β-Si3N4(0001) with 6.0 Si-H and 6.0 NH per nm², recoil ejection of H from the surface, kick along the outward normal to the H atom, which has 1 H-N bond to the surface and lies 0.37 Å below the highest atom, 1.50 nm² cell at 0 K, one trajectory after a recoil of 5.23 eV
functional: r²SCAN molecular dynamics
magnetic moment within the H's atomic spheres (at 1.84 fs): 0.00 μB
magnetic moment within the H's atomic spheres (at 4.6 fs): 0.23 μB
magnetic moment within the H's atomic spheres (at 10.62 fs): 0.36 μB
magnetic moment within the H's atomic spheres (at 18.39 fs): 0.38 μB
magnetic moment within the H's atomic spheres (at 26.32 fs): 0.38 μB
magnetic moment within the H's atomic spheres (at 34.43 fs): 0.38 μB